Crystal, System, Method, Remark, Result
interstitial C defect in the near-interface region of a SiO₂/4H-SiC(11-20) stack, "1.3 Å into the amorphous SiO2 from interface 2, bonded to 1 C + 1 H + 1 O + 1 Si at charge +2, bonded to 1 O + 2 Si at charge -2", HISS, one site in one model; one charge is only metastable; includes a wider rearrangement of the stack; the defect moves or rebonds away from this site; the same calculation in HSE06 missed its lab check, (0/-1) charge transition level above the VBM of 4H-SiC 4.91 eV; (0/-2) charge transition level above the VBM of 4H-SiC 4.60 eV
"V_Si near the interface of Al₂O₃ on the 4H polytype of SiC, (0001) face", "z = 5.9 Å on the 4H-SiC side of interface 1 (Si-face (0001) 4H-SiC against Al₂O₃), bonded to 4 C atoms", TASK, one site in one model; a metastable level in HSE06; the defect moves or rebonds away from this site; the same calculation in HSE06 missed its lab check, (+1/-1) charge transition level above the VBM of 4H-SiC 1.40 eV